DFT results

LAK on r2SCAN geometries gives an O atom (bonded to 1 In, 1 Ga and 1 Zn; to 2 In, 1 Ga and 1 Zn without the defect; 3.75 Å from the defect) at an O vacancy holding one H (charge -1; as H on metal; the missing O was bonded to 2 In, 1 Ga and 1 Zn; nearest metals Zn at 1.7 Å, Ga at 1.7 Å, In at 2.0 Å, In at 2.3 Å and Zn at 3.2 Å) in amorphous phase of InGaZnO₄ (3 K/ps quench) (remark: such values missed their lab check; a learned potential made the glass; it may ionize in a larger cell; metals trap two of the electrons, and in HSE06 such forms are almost never as stable as charge +1) a ¹⁷O quadrupolar coupling constant C_Q of 3.92 MHz.
HSE06 on r2SCAN geometries predicts that an O atom (bonded to 2 Ga and 1 Zn; 3.37 Å from the defect) at an O vacancy (charge +2; the missing O was bonded to 2 Ga and 1 Zn; nearest metals Zn at 1.9 Å, Ga at 2.2 Å, Zn at 2.5 Å, Zn at 2.6 Å and Ga at 2.9 Å) in amorphous mixed oxide of indium, gallium and zinc in the atomic proportions 1:1:2 (remark: such values missed their lab check; a learned potential made the glass; includes a lasting rearrangement of the glass) has a ¹⁷O quadrupolar coupling constant C_Q of 5.49 MHz.